PBE run on W2MoSi4Ge2 [C2], arsenic atom occupying a silicon lattice site (next to 2 Ge, 3 Mo, 3 Si and 2 W), 1 out of 12 finished: calculated gap between filled and empty levels = 0.000 eV
PET-OMAD-S (machine-learned potential) run on ordered Ta0.5Nb0.5C [C2/m] finished: formation energy = -0.66 eV per atom
HSE06@PBE run on Ta2O5 [Cmmm], (010) surface, 19.5 Å film finished: ionization energy = 6.83 eV
HSE06@PBE run on GaAl2Sb3 [P3m1] finished: calculated widest gap near the Fermi level = 1.113 eV, calculated gap between filled and empty levels = 1.113 eV
SevenNet-0 (machine-learned potential) run on BaHg [Pm-3m], neutral barium vacancy defect, Ba-rich environment, 32 atoms per supercell finished: formation energy = 1.19 eV
r2SCAN+SOC run on ordered Sr0.5Ca0.5ZrAl4 [Cm], neutral aluminum on the zirconium site (next to 12 Al, 1 Sr and 3 Zr), 36-site supercell finished: density of states within about 0.4 eV of the Fermi level = 0.433 states/eV per atom
LDA run on NiAl, (110) film, about 14 Å thick, with Pt for the outermost Al finished: calculated band gap = 0.00 eV
PBE run on TiCoSi [Pnma] finished: volume = 13.1 Å³ per atom
PBE run on Zr5C2N3 [R-3m] finished: density of states within about 0.4 eV of the Fermi level = 0.253 states/eV per atom
PBEsol run on rock-salt SrSe [Fm-3m], neutral interstitial selenium, Se-rich environment, 32 atoms per supercell (remark: doubtful: it includes the strain energy of another functional's geometry) finished: formation energy = 1.63 eV
PBE run on orthorhombic MgSiN2 finished: calculated band gap = 4.16 eV; vs experiment: band gap 5.6 eV (X-ray emission and absorption)
PBEsol run on Tl2Ga2Se2TeS [Fmm2] (remark: doubtful) finished: mean distance from S to its 2 nearest neighbours = 2.309 Å
r2SCAN run on V2HfTa2C5 [Immm], (010) face, film thickness 8.8 Å finished: work function = 3.59 eV
PBEsol run on NiPd, (110) film, about 8 Å thick ({100} on the underlying cubic axes) finished: lattice constant a = 3.555 Å, lattice constant b = 3.767 Å, mean distance to the nearest neighbour = 2.526 Å, height between the outermost atoms = 5.729 Å
PBEsol run on NbRu2Ti [Fm-3m], (110) face, film thickness 6.6 Å (remark: doubtful) finished: density of states within about 0.2 eV of the Fermi level = 0.742 states/eV per atom
r2SCAN+D3(BJ) run on ZnPS3 [C2/m], 2D sheet, number of layers: 2 finished: mean distance to the nearest neighbour = 2.127 Å, height between the outermost atoms = 9.664 Å, mean spacing of the layers = 6.466 Å